DFT results

polar orthorhombic (Pca21) ZrO2 with Si on 6.25% of the cation sites, with the dopants filling adjacent cation planes in turn, normal to the polar phase's c axis, stress-free, Zr30Si2O64 cell | r2SCAN+rVV10 | Z*(Si), mean 4.08 e | Z*(Zr), mean 5.35 e | Z*(O), mean -2.64 e